First-principles data

Compound  Symmetry  Case  Theory  Remark  Result
Cl1 Fe1 O3 Sr2  P4/nmm  N replacing O (NO) (next to 2 Fe), x_N = 8.33%  GGA-PBEsol  doubtful  density of states within about 0.4 eV of the Fermi level 0.304 states/eV per atom; spin polarisation near the Fermi level -35.21 %
Ge1 O4 Si1(001) surface  P21/c  7.1 Å thick  GGA-PBE  -  calculated smallest direct gap 2.982 eV